NiPtMnCo<sub>2</sub>Fe<sub>5</sub> in Pm was studied in DFT-PBEsol, where its average distance from Pt to its 13 nearest neighbors equals 2.663 Å and its average distance from Mn to its 13 nearest neighbors equals 2.576 Å.
Pt<sub>8</sub>GeSi<sub>3</sub> in Pm was studied in DFT-PBE, where its average distance from Pt to its 13 nearest neighbors equals 2.895 Å.